Compound, Symmetry, System, Functional, Median mean free path of heat carriers [nm], Median vg of heat-carrying phonons [km s⁻¹], Median τ of heat-carrying phonons [ps]
InNiTeO6, "P4_2nm, no. 102", calculated at 300 K, r2SCAN+U, 23, 3.1, 7.7